1. amorphous InGaZnO4 quenched at 3 K/ps, O atom (bonded to 2 In, 1 Ga and 1 Zn; 2.88 Å from the defect) at an O vacancy (charge 0; the missing O was bonded to 2 In and 1 Ga; nearest metals Ga at 1.6 Å, In at 1.8 Å, In at 2.4 Å, Ga at 3.3 Å and Zn at 3.4 Å): HSE06 on r2SCAN geometries (remark: such values missed their lab check; a learned potential made the glass) ¹⁷O QCC (C_Q) -2.68 MHz